DFT results

[HSE06 hybrid DFT] trigonal Zr2SSe3 (space group P3m1), Br_Se center (site 2 of 3), 1-in-12 replacement (remark: doubtful): total spin moment ms of the cell = 0.500 μB, maximum site-projected spin moment = 0.076 μB
[DFT (PBE)] orthorhombic InGa2Al2As5 (indium gallium aluminum arsenide) (space group Imm2), Fe_Ga center (site 2 of 2), 1-in-6 replacement (remark: doubtful): energy of substitution = 1.78 eV